DFT results

| formula | space group | case | method | remark | result |
|---|---|---|---|---|---|
| Sb$_{8}$Se$_{3}$ | No. 166 | - | r2SCAN+rVV10 | - | density 6.25 g/cm³; energy above competing phases 19 meV/atom; cohesive energy 2.88 eV/atom; states at Fermi level 0.06 per eV per atom |
| W$_{2}$TiLa$_{2}$Na$_{2}$O$_{12}$ | No. 148 | spin-restricted | r2SCAN | - | shear modulus 54.3 GPa; Young's modulus 138 GPa |
| VFeMg$_{30}$O$_{32}$ | No. 123 | - | Boltzmann equation in r2SCAN+U | without scattering by spins | ratio of the best direction's lattice thermal conductivity to the worst's at 300 K by the Boltzmann equation in r2SCAN+U 1.00; lattice thermal conductivity in r2SCAN+U at 300 K in the worst direction 28 W/(m K); mean lattice thermal conductivity at 300 K by the Boltzmann equation in r2SCAN+U 28.09 W/(m K) |
| OsPbO$_{3}$ | No. 227 | - | r2SCAN | - | net magnetic moment 0.00 μB per atom |
| rhombohedral FeCuO$_{2}$ | - | (01-12) slab | r2SCAN+U | - | ionization potential 5.40 eV |
| TiKPSe$_{5}$ | No. 12 | (001) slab | r2SCAN+rVV10 | - | surface energy 0.16 J/m² |
| SnCdAg$_{2}$Te$_{3}$S | No. 8 | - | r2SCAN+rVV10 | - | volume 30.7 Å³ per atom |
| PdCd6 | Cmcm | (101) surface | r2SCAN | - | work function 4.10 eV |